DFT results

According to HISS, Si on C's site near the interface of nitrided SiO2 on the polar faces of 4H-SiC (0.7 Å into the 4H-SiC from interface 1, the Si face, (0001), of 4H-SiC against nitrided SiO2, at a site bonded to 4 Si) (remark: one site in one model; shallow levels aren't counted; includes a wider rearrangement of the stack; its rebonding leaves an atom further out short of a bond) has a stable charge state in the p-type limit (E_F at the top of the 4H-SiC valence band) of 4 e and a stable defect charge in the n-type limit (E_F = E_CBM) of 4H-SiC of 0.00 e.